1. dissociative ionization of gaseous HfH2F2 into HfHF2 + H⁺ + 2 e⁻ by electron impact: r2SCAN-D4//ωB97X-D3(BJ) (remark: not checked against measurements) thermochemical onset at 0 K 16.93 eV
2. clean monoclinic HfO2(001) slab, N atom (bonded to 2 C, and to Hf of the surface) of intact adsorbed pyridine, areal coverage of 0.95 per square nanometer: HSE06 ΔSCF on r2SCAN+rVV10 geometries (remark: its lab check passed, but had no case like this; the surface is metastable, as it has a lower form; a bond of the surface opens) N 1s binding energy (referenced to the vacuum level of the adsorbate-free surface, calibrated to one measured line) 405.87 eV
3. bare NiAl (110) substrate, surface Al atom (bonded to 6 Ni and 2 Al, and to O of the adsorbate; 0.2 Å above the adsorbate-free surface's top heavy atom) beside intact adsorbed iPrOH, areal coverage of 1.08 per square nanometer: RPBE ΔSCF on r2SCAN+rVV10 geometries (remark: its lab check passed, but had no case like this) ΔEB(Al 2p3/2) relative to the substrate line 0.41 eV
4. amorphous Si3N4 with 4.3 NH2 and 4.3 NH per nm², MoCl5 adsorbed on a full inhibitor layer of dichlorodimethylsilane (bound by SiMe2Cl2 + H* → SiC2H6Cl* + HCl; 2.6 per nm²), 1.16 nm² cell: HSE06-D3(BJ)//r2SCAN+rVV10 (remark: not checked against measurements; its electronic state is in doubt; one patch of a glass that a learned potential made; the slab has a lower form) E_ads of the molecule (negative = bound) -0.58 eV
5. Na-Sc co-doped wurtzite ZnO with 4.17% Na and 4.17% Sc on the cation sites, cell and ions relaxed to zero stress, single Zn44Na2Sc2O48 SQS cell: r2SCAN+rVV10 (remark: this method missed its lab check) basal-plane high-frequency permittivity ε∞,11, 3 ∥ c 4.21, electronic contribution-only relative permittivity ε∞,33, 3 ∥ c 4.27
6. gaseous TaCl5(NCMe), name: (acetonitrile)pentachlorotantalum: ωB97M-V without VV10//ωB97X-D3(BJ) (remark: not checked against measurements) static isotropic electronic polarizability α_iso 22.3 Å3
7. reaction Ti(N(CH3)2)* → Ti(CH3NCH2)* + H* on Si-terminated TiSi(210) (axes b < c < a): harmonic transition-state theory on r2SCAN+rVV10//rev-vdW-DF2 (remark: the same calculation in rev-vdW-DF2 missed its lab check on barriers; the barrier may be too low, as DFT didn't follow the whole path) base-10 logarithm of the forward reaction rate constant in s⁻¹ at 200 °C 4.3, base-10 logarithm of the forward reaction rate constant in s⁻¹ at 300 °C 5.6, base-10 logarithm of the forward reaction rate constant in s⁻¹ at 400 °C 6.6, log10 of the reverse reaction rate per site in s⁻¹ at unit coverages and 300 °C 8.4
8. HfZrO4 (space group Pc), Al on Hf's site next to N on O's site, an ordered alloy, in its lowest form at each charge: HSE06 (remark: the pair may not be bound; not checked against measurements) lowest diagonal component of the elastic dipole tensor in its principal axes, for charge state -2 and a Fermi level at the valence band edge (positive if it swells the crystal) -4.6 eV, intermediate principal value of the elastic dipole tensor (positive = expansive) for charge state -2, Fermi level at the VBM -1.5 eV, largest principal value of the elastic dipole tensor in charge state -2 with the Fermi level at the VBM (positive for lattice expansion) 8.0 eV
9. gaseous Ir(CO)(CNMe), name: carbonyl(methyl isocyanide)iridium: ωB97M-V//ωB97X-D3(BJ) (remark: not checked against measurements; a ground state's spin is unsure; the ion may have a lower form) adiabatic IP 7.51 eV
10. rhombohedral IGZO (ZnInGaO4) (space group R3m), lithium at the zinc position (Li_Zn), modeled as ordered, q = -1 defects at 1E20/cm³, no phonon scattering by electrons or holes: r2SCAN + T-matrix and Boltzmann transport (remark: this method missed its lab check on dopants that give free carriers; the defect's scattering is probably a little low; the real, disordered material conducts heat much less well) 300 K lattice thermal conductivity k⊥c 24.1 W/mK, κph(300 K) along c 18.6 W/mK
11. amorphous Ta2O5 with 4.7×10¹⁴ OH/cm², reaction O-H* + Ru(EtCp)2 → O-Ru(EtCp)* + EtCpH (Ru(EtCp)2 = bis(ethylcyclopentadienyl)ruthenium) at a full inhibitor layer of butanethiol (bound by BuSH + OH* → C4H9S* + H2O; 3.1 per nm²), simulation cell cross-section 1.27 nm²: ωB97M-V//r2SCAN+rVV10 (remark: not checked against measurements; from a constrained structure, not a true saddle; one patch of a glass that a learned potential made; the slab has a lower form) ΔE‡ relative to the separated reactants 0.67 eV, energy barrier with respect to the adsorbed state 1.67 eV, ETS(inhibited) − ETS(uninhibited), each at its best site 0.42 eV
12. monoclinic tungstia (WO3) (space group P21/c), titanium at the tungsten position (Ti_W): r2SCAN number of unpaired electrons (q = +2) 0.0, number of unpaired electrons (q = +1) 1, number of unpaired electrons (q = 0) 0.0, number of unpaired electrons (q = -2) 0.0